Simulation summary

rev-vdW-DF2 run on TlAuAsCl (space group P3m1, #156), under an applied pressure of 2 GPa (remark: doubtful) finished: mean Fermi velocity = 3.188 10⁵ m/s
r2SCAN meta-GGA run on L12 Al3Lu (remark: doubtful) finished: mean Fermi velocity = 7.865 10⁵ m/s
DFT (PBEsol) run on InLiTe2 (space group R-3m, #166) finished: mean Fermi velocity = 3.789 10⁵ m/s, shear modulus (Hill average) = 20.52 GPa, Young's modulus (Hill average) = 51.41 GPa, elastic constant C11 = 71.00 GPa, elastic constant C12 = 24.82 GPa, elastic constant C13 = 20.67 GPa
DFT-LDA run on RuSi (space group P63/mmc, #194), starting prototype: NiAs (remark: doubtful) finished: mean Fermi velocity = 2.402 10⁵ m/s